{"formula": "Ni₃RhGa₃Ge", "sg": "R3", "xc": "PBEsol", "cell volume per atom [Å^3/atom]": 13}
{"formula": "Li₃AlSe₃", "sg": "P222₁", "xc": "r2SCAN+rVV10", "cell volume per atom [Å^3/atom]": 21}
{"formula": "Na₂Si₃O₇", "sg": "C2/c", "xc": "r2SCAN", "cell volume per atom [Å^3/atom]": 10}
{"formula": "YHSe", "sg": "P6̄m2", "xc": "r2SCAN+rVV10", "cell volume per atom [Å^3/atom]": 16}
{"formula": "CaRhF₆", "sg": "R3̄", "xc": "r2SCAN", "cell volume per atom [Å^3/atom]": 15}
{"formula": "HfZrO₂(TeO₃)₂", "sg": "P2₁", "xc": "r2SCAN+D4", "cell volume per atom [Å^3/atom]": 13}
{"formula": "KVO₂(SeO₃)", "sg": "P2₁/c", "xc": "r2SCAN", "cell volume per atom [Å^3/atom]": 18}
{"formula": "ScZr₂W₆", "sg": "P3̄m1", "xc": "r2SCAN", "cell volume per atom [Å^3/atom]": 18}